Calculated properties

DFT (PBEsol) gives HfSnO4 [Cmmm, orthorhombic] ((001)-plane biaxial strain: +2%) a strain energy per atom of 9.766 meV per atom and a ⟨σ_∥⟩ (tension positive) of 6.496 GPa.
r2SCAN meta-GGA predicts that CaSO4 [F-43m, cubic] (uniaxial strain ε = -2% along [111]) has a strain energy per atom of 0.733 meV per atom and a longitudinal stress in uniaxial tension (+) or compression (−) of -0.440 GPa.
DFT (PBEsol) gives Cu2Sc2S3Se [C2, monoclinic] (-3% axial strain along [100] at fixed cross-section) a strain energy per atom of 5.535 meV per atom.
MACE-MPA-0 (machine-learned potential) gives MnFeCo6 [P4/mmm, tetragonal] (uniaxial strain ε = -2.4% along [110]) a strain energy per atom of 3.607 meV per atom and a longitudinal stress in uniaxial tension (+) or compression (−) of -4.694 GPa.